Simulation summary

formula & symmetry & functional & volume [Å³ per atom] \\
\hline
Sc2AlN3 & I4/mmm & MACE-MPA-0 (machine-learned potential) & 10.7 \\
PbCaZr2O6 & I-42m & SevenNet-l3i5+D3(BJ) (machine-learned potential) & 13.8 \\